1. MgZnO2 in Pmn2_1, No. 31, (001)-plane biaxial strain: -1%: HSE06@PBE theoretical band-gap energy 3.54 eV; vs measured: Mg0.5Zn0.5O (alloy): band gap 4.5 eV (film)
2. Al2O3 in R3m, No. 160, uniaxially strained by -1.2% along [0001]: DFT (LDA) theoretical band-gap energy 4.16 eV; vs measured: unstrained Al2O3 (phase not stated): band gap 8.8 eV
3. NbW3Se8 in Pmm2, No. 25: r2SCAN+D3(BJ) theoretical band-gap energy 0.00 eV
4. Cu2InGaO4 in P-3m1, No. 164, (10-10)-plane biaxial strain: +1%: PBEsol+U+D3 theoretical band-gap energy 0.36 eV
5. O3-type NaRuO2, uniaxially strained by -1.5% along [0001]: DFT-r2SCAN theoretical band-gap energy 0.00 eV
6. CdF2 in Fm-3m, No. 225, lattice fixed to that of HgF2: HSE06+SOC theoretical band-gap energy 4.64 eV; vs measured: unstrained CdF2 (Fm-3m): band gap 8.0 eV (approximate value)
7. W2Mo in Fmmm, No. 69, uniaxially strained by +0.75% along [010]: DFT-PBEsol theoretical band-gap energy 0.00 eV
8. ScTaPd6 in P4/mmm, +1.5% uniaxial strain along [001]: DFT-PBEsol theoretical band-gap energy 0.00 eV
9. W2MoS9 in Cmmm, No. 65: DFT (LDA) theoretical band-gap energy 0.00 eV
10. YGaO3 in C2/m, No. 12: HSE06@PBE theoretical band-gap energy 5.06 eV
11. ScAl3N4 in P3m1, No. 156: DFT-HSE06 theoretical band-gap energy 4.35 eV
12. Cs2AuMnCl6 in P-3m1, No. 164, at 8 GPa: HSEsol theoretical band-gap energy 0.00 eV